Calculated properties

* HgIn2PbI3Cl (P-1), P1 order with 47% unlike pairs: WC (remark: doubtful: it includes the strain energy of another functional's geometry) energy relative to the Cm order with 42% unlike pairs 15.21 meV/atom
* Ga2AlB2As5 (Cm), Cm order with 50% unlike pairs: DFT-LDA (remark: doubtful: it includes the strain energy of another functional's geometry) energy relative to the Cm order with 42% unlike pairs 0.205 meV/atom